| compound | space group | system | theory | remark | result |
|---|---|---|---|---|---|
| reaction HBr + In(OH)2(SbH2)(H2O) → InBr(OH)2(H2O) + SbH3 in aqueous solution | - | un-ionized molecules at 1 M in pure water, without explicit solvation | LC-ωPBE-D3(BJ)/SMD//B3LYP-D4 | checked against only a few measurements | ΔrG(25 °C) -51.9 kJ/mol |
| SiGe (F-43m) with C on 3.12% of the Ge sites (7.3×10²⁰ cm⁻³) | - | ordered alloy, periodic array of neutral dopants, at the undoped r2SCAN lattice, no spin-orbit coupling | LAK on r2SCAN geometries | not checked against measurements | doped-to-undoped conduction band velocity ratio at the filling level for one electron per dopant, corrected for supercell band folding 0.93; spectral weight retained by the unfolded CB at the energy that one electron per dopant would fill it to 74 %; fraction of conduction-band weight on carbon at the level one electron per dopant would fill to 3.4 %; fraction of the conduction band on the replaced host atom prior to doping, at the filling level for one electron per dopant 1.7 % |
| a-InGaZnO (In:Ga:Zn = 2:1:1) | - | O atom (bonded to 1 In, 2 Ga and 1 Zn at 1.87 to 2.31 Å), undefected host, quenched structure no. 3 | r2SCAN with semicore states | such values missed their lab check; a learned potential made the glass; the sign means little, as η is near 1 | C_Q (e²qQ/h) of ¹⁷O 3.43 MHz |
| the reaction H2O* + Cl* → HCl* + OH* on Si-terminated CoSi2(111) | - | - | r2SCAN+rVV10//rev-vdW-DF2 | the same calculation in rev-vdW-DF2 missed its lab check; a lower minimum lies just before the saddle; no saddle was found on the path; the top lies below the separated reactants or products | peak energy of the proposed reaction pathway with respect to the separately adsorbed reactants 0.36 eV |
| gas-phase abstraction Ru(C2H5)Cp(CO)2 + CH3 → Ru(C2H4)Cp(CO)2 + CH4 | - | - | PBE0-D3(BJ)//ωB97X-D3(BJ) | the same calculation in ωB97M-V missed its lab check on activation energies | 298 K activation enthalpy for the doublet channel measured from the separated-reactant asymptote 25.4 kJ/mol |
| Si(100)-(2×1) with 0.5 ML OH and 0.5 ML H (one of each on every dimer, OH all on one side of the row) | - | cell's unreacted Si-H bonds (4, held in place) around the step O-H* + Hf(NEtMe)4 → O-Hf(NEtMe)3* + HNEtMe, lateral cell size 1.2 nm² | PBEsol Born charges | not checked against measurements; the product may have lower forms; rough, from few k-points | total integrated IR intensity of their stretching bands after the step (out-of-plane polarization) 46 km/mol |
| perovskite-phase SrTiO3 | - | (001) film, -1% epitaxial strain, I4cm structure, pseudocubic cell with a ≤ b | r2SCAN+rVV10 | not checked against measurements; functionals disagree on how polar it is; the cell is polar, so this may be a frozen ferroelectric's response; omits the quantum motion that keeps real SrTiO3 non-polar | ionic polarization calculated from formal charges 10.7 μC/cm2 |
| bare Ir(111) surface | - | C atom (in C4H10NSi; bonded to 2 H, N and C; one of 2 alike) of reacted SiH3(NEt2) (split into C4H10NSi (on Ir) and 3 × H (on Ir)), adsorbed at an areal density of 0.98/nm² | r2SCAN+rVV10 | other products may be lower | C-H bond length (min) 1.09 Å; maximum bond distance r_max(C–H) 1.10 Å; bond length d(C-N) 1.47 Å; internuclear distance of the carbon-carbon bond 1.52 Å; height relative to the topmost heavy atom of the surface before adsorption 4.0 Å |
| a-InGaZnO (In:Ga:Zn = 1:1:2) | - | In atom (neighbours O at 2.02, 2.05, 2.12 and 2.15 Å; nearest metal Zn at 3.14 Å; 3.97 Å from the defect) at an O vacancy holding one H (charge 0; as H on metal; the missing O was bonded to 2 Ga and 1 Zn; nearest metals Ga at 1.9 Å, Zn at 2.5 Å, Ga at 2.7 Å, Zn at 3.1 Å and Zn at 3.2 Å) | DFT-r2SCAN | not checked against measurements; a learned potential made the glass; this method's Ga and In couplings were 30 to 70% too small in two measured radicals; the isotropic part lacks core polarization; this form is never the stable one in HSE06 | isotropic part of the ¹¹⁵In hyperfine tensor 49.8 MHz; smallest-magnitude principal value of the ¹¹⁵In hyperfine tensor 48.0 MHz; principal value of A(¹¹⁵In) with the second-largest magnitude 48.6 MHz; principal value of A(¹¹⁵In) with the largest magnitude 52.7 MHz |
| rhombohedral ZnInGaO4 | R3m | Sb substituting for Ga, ordered approximant, 1×10²⁶ neutral defects/m³ | r2SCAN + T-matrix and Boltzmann transport | this method missed its lab check; the real, disordered material conducts heat much less well; rough, as an atom is too loosely held to be harmonic | mean phonon-defect scattering rate at 0.5 THz (force-constant perturbation only) 0.41 ns⁻¹; mean phonon-defect scattering rate at 1 THz (force-constant perturbation only) 170 ns⁻¹; mean phonon-defect scattering rate at 1.5 THz (force-constant perturbation only) 29 ns⁻¹; mean phonon-defect scattering rate at 2 THz (force-constant perturbation only) 36 ns⁻¹; mean phonon-defect scattering rate at 3 THz (force-constant perturbation only) 57 ns⁻¹; mean phonon-defect scattering rate at 4 THz (force-constant perturbation only) 50 ns⁻¹ |
| amorphous Si3N4, surface groups: 4.3 NH2/nm² + 4.3 NH/nm² | - | reaction Mo(CO)6 → MoC6O6(NH2)* (in which the surface's Si-N bond parts, with what it took from the surface in brackets) at a full inhibitor layer of butyltrihydroxysilane (bound by Si(nBu)(OH)3 + NH2* → SiC4H11O3* + NH3; 3.4 per nm²), surface cell area 1.16 nm², p = 10 Pa | transition-state theory on HSE06-D3(BJ)//r2SCAN+rVV10 | not checked against measurements; from a constrained structure, not a true saddle; its edge-sharing tetrahedra may be unusually reactive; one patch of a glass that a learned potential made; the final products' energy is unknown; the slab has a lower form; with estimated vibrations | log10 of the net turnover frequency in s⁻¹ at 150 °C, neglecting competing reactions -48.2; log10 of the net turnover frequency in s⁻¹ at 250 °C, neglecting competing reactions -39.1; log10 of the net turnover frequency in s⁻¹ at 350 °C, neglecting competing reactions -32.8 |
| 4H-SiC (P63mc) with Te on 0.781% of the Si sites (3.8×10²⁰ cm⁻³) | - | periodic array of neutral dopants, site beside 4 C (hexagonal), at the undoped r2SCAN lattice, site symmetry 3m, no spin-orbit coupling | TASK on r2SCAN geometries | not checked against measurements; another form is close in energy, and other methods may prefer it; one dopant per cell can't show mixed charge states | host-band free-carrier density normalised to the dopant density 0.00 |
| α-Al2O3 | R-3c | interstitial H atom complexed with an interstitial H atom, charge +2, C1 symmetry, local vibrational mode: the highest of 6, mainly a stretch of O-H | DFT-r2SCAN | rough, as the stretch pulls hard on its neighbours | harm. freq. 3257 1/cm; ω_harm (H → D at both defect H sites) 2373 1/cm; harmonic vibrational frequency with ¹⁸O substituted for ¹⁶O at an O site 0.99 Å from the defect H atom 3247 1/cm |
| oxygen vacancy in amorphous indium–gallium–zinc oxide (In:Ga:Zn atomic ratio 3:1:2) | - | - | DD-PBE0 | a learned potential made the glass; not checked against measurements | standard deviation over sites of the lowest single-hop vacancy migration barrier, charge +2 0.25 eV |
| Ta at a Σ = 5 (001) twist boundary in fcc Rh | - | lowest-energy site, one solute atom per 0.72 nm² | DFT-r2SCAN | - | smallest Ta-Rh spacing around the Ta solute 2.63 Å; Bader charge of solute Ta 1.63 e; Voronoi cell volume of the Ta solute 13.8 Å3 |
| hydroxylated MgO(111) surface with 13.1 bridging OH groups per nm² | - | F atom (in C2F3O2; bonded to C; accepting an H bond from O; one of 3 alike) of the adsorbed product of the step OH* + CF3COOH → O2CCF3* + H2O, adsorbed at an areal density of 1.09/nm² | r2SCAN+rVV10 | the product may have lower forms | bond length d(F-C) 1.36 Å; length of the hydrogen bond accepted from oxygen, measured between H and the acceptor 2.18 Å; height relative to the topmost heavy atom of the surface before adsorption 2.5 Å |
| gas-phase reaction SbO2Cl⁻ → SbOCl⁻ + O | - | - | ωB97M-V//ωB97X-D3(BJ) | not checked against measurements; unsure, as CCSD(T) disagrees | D(0 K) 3.58 eV |
| tetragonal HfSiO4 | I41/amd | O vacancy complexed with an O vacancy, charge -1, spin 1/2, about C1 symmetry, nucleus: Si with 3 O at 1.69 to 1.70 Å, 3.02 Å from the atom with the most spin | PBEsol on HSE06 geometries | this charge is never the stable one | site spin magnetisation (Voronoi-cell integration) 0.092 electrons |
| the reaction Ru(C2H5)Cp(CO)2* → Ru(CH3CH)Cp(CO)2* + H* on Ru(0001) precovered with 7.5 H per nm² | - | 1.59 nm² cell | harmonic transition-state theory on rev-vdW-DF2 | this method missed its lab check on clean surfaces' barriers; may be too fast, as any rise to the separated fragments isn't counted | log10(kf/s⁻¹) at 200 °C 11.8; log10(kf/s⁻¹) at 300 °C 12.0; log10(kf/s⁻¹) at 400 °C 12.2; log10 of the reactive sticking probability at 300 °C, assuming no blocking by the layer 0.0 |
| H3O⁺-promoted hydrolysis of the Si–N bond of the Si3N4 model cluster Si(NH2)2F-NHSiH3 in water | - | 6 additional explicit H₂O, etchant at 1 mol L⁻¹, associative reaction path | LC-ωPBE-D3(BJ)/SMD//B3LYP-D4 | this method missed its lab check; the change with temperature is unreliable; probably overstates the barrier, as another protonated group would leave first; ωB97M-V's Si-N barriers are far below those from measured etch rates | log₁₀(k_TST/s⁻¹) per bond (80 °C, [etchant] = 1 M) 8.5; log₁₀(k_TST/s⁻¹) per bond (160 °C, [etchant] = 1 M) 8.1 |
| M-phase (P21/c) HfO2 (-111) film with 3 layers of metal ions and vacuum on both sides | - | 4 O replaced by 2 F apiece on each surface per 44 Å² cell | PBEsol on r2SCAN+rVV10 geometries | not checked against measurements | surface energy per unit area (mean of both faces, relative to the crystal and free HF and H2O at 0 K) -0.9 J/m²; E − E_ref (ref.: bulk monoclinic P21/c with isolated HF and H2O at 0 K) -418.3 meV per cation; formation energy of the F-substituted slab from the clean slab and HF with loss of H2O, per O replaced by 2 F (negative if favourable) -1.430 eV; absolute vacuum-level difference between the two surfaces 0.00 eV |
| a-InGaZnO (In:Ga:Zn = 10:1:1) | - | 11 O atoms (those within 4 Å of the defect) at interstitial H (charge -1; as H on metal; nearest metals In at 1.9 Å, In at 1.9 Å, In at 2.4 Å, Zn at 2.7 Å and In at 3.0 Å) | DFT-r2SCAN | not checked against measurements; a learned potential made the glass; usually not the lowest form at this charge; without the cell's charged background, about 0.2 eV higher per unit of positive charge | average initial-state O 1s core-level binding energy shift relative to the same atoms in the defect-free structure 0.01 eV |
| amorphous SiO2 surface with an OH density of 4.1 nm⁻² | - | reaction O-H* + O-MoCl4* → (O)2MoCl3* + HCl (later ligand exchange; following O-H* + MoCl5 → O-MoCl4* + HCl; the grafted Mo is bonded to one O and one OH of the surface), 1.45 nm² slab cell | rev-vdW-DF2//r2SCAN+rVV10 | r2SCAN+rVV10 missed its lab check on barriers; a higher saddle may lie on the way; one patch of a glass that a learned potential made | barrier height 0.53 eV; reverse barrier height with respect to the products in their adsorbed state 0.01 eV; overall energy barrier including desorption (largest rise from any state to a later one) 0.89 eV |
| reaction Mo(PhEt)2* → Mo(cyclo[C(CHCH3)CHCHCHCHCH])(PhEt)* + H* on Mo(110) precovered with 1.1 PhEt per nm² | - | 1.75 nm² cell, PhEt: ethylbenzene | rev-vdW-DF2 | - | C-H separation at the saddle point for the dissociating bond 1.46 Å; imaginary frequency of the transition state (magnitude, rigid slab) 880 1/cm; q_Bader(ads) at the TS -0.98 e; ZPE correction to Ea,fwd -0.14 eV |